According to r2SCAN+rVV10, Mg_Mn in Mn-Pd-Cu compound MnPdCu₄ (space group #216) (site fraction 1/4) has a substitution energy of -0.34 eV.
At the vdW-DF2 level, S_As (site 2 of 2) in As3 In5 P2 (space group #22) (site fraction 1/9) shows a substitution energy of -0.51 eV.
According to BLYP, Auᵢ[0] in Sr-Au-Ag-Zn compound SrAu₂AgZn₂ (space group #164) (36-site supercell, all Δμ = 0 relative to the elemental phases) (remark: doubtful: it includes the strain energy of another functional's geometry) has a defect formation energy of 1.11 eV.
At the GGA-PBEsol level, the (100) surface of In3PAs2 (space group Imm2) (8.5 Å film) shows an electron affinity of 4.04 eV.
According to GGA-PBEsol, MgZnSe₂ (magnesium zinc selenide) (space group #65) has an elastic Debye temperature of 212.8 K.
According to GGA-PBEsol, a neutral Y-on-Zn antisite in Y3Zn2Si4 (space group C2/m) (27-atom cell) has a density of states within about 0.4 eV of the Fermi level of 0.350 states/eV per atom.
At the HSE level, HfTa2TiSi2 (space group Pmc21) shows a density of states within about 0.4 eV of the Fermi level of 0.430 states/eV per atom, a shear modulus (Hill average) of 136.4 GPa, a Young's modulus (Hill average) of 329.5 GPa, a highest zone-centre vibration of the computed cell of 422.5 cm⁻¹, a Poisson's ratio (Hill average) of 0.208 and a longitudinal speed of sound in a polycrystal of 5.832 km/s.
At the MS0 level, Pb_Al (next to 6 Al, 5 Pt and 2 Rh) in Rh-Pt-Al compound RhPt₃Al₄ (space group #146) (site fraction 1/16) shows a density of states within about 0.4 eV of the Fermi level of 0.397 states/eV per atom.